Computed values

NaNi3GaO5 (R3m) by r2SCAN meta-GGA (remark: the magnetic order is undecided) → maximum local magnetic moment 1.56 μ_B, saturation magnetization 0.24 T, magnitude of the spin polarisation P at the Fermi energy 90 %, energy of the lowest non-ferromagnetic order relative to the ferromagnetic state -73 meV per magnetic atom
K3Co2F7 (I4/mmm) by r2SCAN meta-GGA → maximum local magnetic moment 2.56 μ_B, saturation magnetization 0.00 T, energy of the lowest non-ferromagnetic order relative to the ferromagnetic state -88 meV per magnetic atom
CaCoTc2O6 (Pc, No. 7) by r2SCAN+U → maximum local magnetic moment 2.55 μ_B, saturation magnetization 0.32 T, energy of the lowest non-ferromagnetic order relative to the ferromagnetic state -154 meV per magnetic atom
CsGdSnS4 (P21, No. 4) by r2SCAN+rVV10 → maximum local magnetic moment 6.98 μ_B, saturation magnetization 0.00 T, energy of the lowest non-ferromagnetic order relative to the ferromagnetic state 0.0 meV per magnetic atom
Ti7O9 (C2/m, No. 12) by r2SCAN+U → maximum local magnetic moment 1.07 μ_B, saturation magnetization 0.00 T, magnitude of the spin polarisation P at the Fermi energy 0.0 %
Rb2ZnPdF6 (Fm-3m, No. 225) by r2SCAN meta-GGA → maximum local magnetic moment 1.40 μ_B, saturation magnetization 0.00 T, energy of the lowest non-ferromagnetic order relative to the ferromagnetic state -23 meV per magnetic atom
Mn5F12 (R-3, No. 148) by r2SCAN+U (remark: the magnetic order is undecided) → maximum local magnetic moment 4.25 μ_B, saturation magnetization 0.16 T, energy of the lowest non-ferromagnetic order relative to the ferromagnetic state -6 meV per magnetic atom
CsTl2CrTe3 (P1, No. 1) by r2SCAN meta-GGA (remark: the magnetic order is undecided) → maximum local magnetic moment 3.26 μ_B, saturation magnetization 0.14 T, energy of the lowest non-ferromagnetic order relative to the ferromagnetic state 1 meV per magnetic atom
CsFeGeO4 (Cm, No. 8) by GGA-PBE → maximum local magnetic moment 3.55 μ_B, saturation magnetization 0.00 T, energy of the lowest non-ferromagnetic order relative to the ferromagnetic state -52.2 meV per magnetic atom
Mn2Fe2O5 (C2/m, No. 12) by r2SCAN meta-GGA → maximum local magnetic moment 3.89 μ_B, saturation magnetization 0.00 T, magnitude of the spin polarisation P at the Fermi energy 100 %, energy of the lowest non-ferromagnetic order relative to the ferromagnetic state -247 meV per magnetic atom
westerveldite (FeAs) by r2SCAN meta-GGA → maximum local magnetic moment 2.03 μ_B, saturation magnetization 0.00 T, magnitude of the spin polarisation P at the Fermi energy 0.0 %, energy of the lowest non-ferromagnetic order relative to the ferromagnetic state -148 meV per magnetic atom; vs experimental value: ordered moment 0.51 μB (MnP type, for Fe, double-helix order)
FeVN2 (P63/mmc) by r2SCAN meta-GGA → maximum local magnetic moment 2.68 μ_B, saturation magnetization 0.95 T, magnitude of the spin polarisation P at the Fermi energy 15 %, energy of the lowest non-ferromagnetic order relative to the ferromagnetic state 12 meV per magnetic atom
Bi2CoFeO6 (P2/c, No. 13) by r2SCAN+U → maximum local magnetic moment 3.75 μ_B, saturation magnetization 0.00 T, energy of the lowest non-ferromagnetic order relative to the ferromagnetic state -162 meV per magnetic atom
Ra3N2(CN2)2 (C2/m, No. 12) by r2SCAN meta-GGA → maximum local magnetic moment 0.25 μ_B, saturation magnetization 0.00 T
K2CuF5 (P4/mmm) by r2SCAN meta-GGA → maximum local magnetic moment 1.14 μ_B, saturation magnetization 0.00 T, energy of the lowest non-ferromagnetic order relative to the ferromagnetic state -185 meV per magnetic atom
Li2MgCo3O8 (C2/m, No. 12) by r2SCAN+U (remark: the magnetic order is undecided) → maximum local magnetic moment 1.02 μ_B, saturation magnetization 0.09 T, energy of the lowest non-ferromagnetic order relative to the ferromagnetic state -3 meV per magnetic atom
Y8Rh3Si9 (Pm) by r2SCAN meta-GGA → maximum local magnetic moment 0.08 μ_B, saturation magnetization 0.02 T, magnitude of the spin polarisation P at the Fermi energy 0.0 %, energy of the lowest non-ferromagnetic order relative to the ferromagnetic state 4 meV per magnetic atom
HfMnCo (Imma, No. 74) by r2SCAN meta-GGA → maximum local magnetic moment 2.95 μ_B, saturation magnetization 0.94 T, magnitude of the spin polarisation P at the Fermi energy 20 %, energy of the lowest non-ferromagnetic order relative to the ferromagnetic state 73.8 meV per magnetic atom
BaLaCuFeO5 (Pmm2, No. 25) by r2SCAN+U → maximum local magnetic moment 3.81 μ_B, saturation magnetization 0.00 T, energy of the lowest non-ferromagnetic order relative to the ferromagnetic state -303 meV per magnetic atom
PbMnO3 (Pnnm, No. 58) by r2SCAN meta-GGA → maximum local magnetic moment 2.41 μ_B, saturation magnetization 0.00 T, energy of the lowest non-ferromagnetic order relative to the ferromagnetic state -132 meV per magnetic atom
Ti2TcFe (Fm-3m) by r2SCAN meta-GGA → maximum local magnetic moment 1.39 μ_B, saturation magnetization 0.10 T, magnitude of the spin polarisation P at the Fermi energy 40 %, energy of the lowest non-ferromagnetic order relative to the ferromagnetic state 54 meV per magnetic atom
Sc2ReIr (Fm-3m, No. 225) by r2SCAN meta-GGA → maximum local magnetic moment 0.20 μ_B, saturation magnetization 0.05 T, magnitude of the spin polarisation P at the Fermi energy 7 %, energy of the lowest non-ferromagnetic order relative to the ferromagnetic state 3 meV per magnetic atom
FeS (Pnma, No. 62) by r2SCAN meta-GGA → maximum local magnetic moment 3.13 μ_B, saturation magnetization 0.00 T, magnitude of the spin polarisation P at the Fermi energy 0.0 %, energy of the lowest non-ferromagnetic order relative to the ferromagnetic state -195 meV per magnetic atom; vs experimental value: FeS (hexagonal): ordered moment 4 μB (for Fe, neutron diffraction)
CaFe2O4-type BaGd2O4 by HSE06 hybrid DFT → maximum local magnetic moment 6.87 μ_B, saturation magnetization 0.00 T, energy of the lowest non-ferromagnetic order relative to the ferromagnetic state -2 meV per magnetic atom